Computed values

We ran SCAN on a 2D form of ordered W0.5Mo0.5Se2 (under an in-plane biaxial strain of +1%) and found that its electron affinity is 4.03 eV.